Computed values

Ag8Au2Sn intermetallic (space group C2/m, No. 12); r²SCAN; ħω_p 6.51 eV; v_F,rms 10.3 ×10⁵ m/s; product of resistivity and mean free path 12.5 ×10⁻¹⁶ Ω m²; ω_p,min 6.14 eV; maximum plasma energy ħω_p 6.94 eV; product of resistivity and electron mean free path along the most favourable axis 11.3 ×10⁻¹⁶ Ω m²
MgCu3Au4 (space group Pmma); r²SCAN; ħω_p 6.94 eV; v_F,rms 10.2 ×10⁵ m/s; product of resistivity and mean free path 10.9 ×10⁻¹⁶ Ω m²; ω_p,min 6.80 eV; maximum plasma energy ħω_p 7.11 eV; product of resistivity and electron mean free path along the most favourable axis 10.2 ×10⁻¹⁶ Ω m²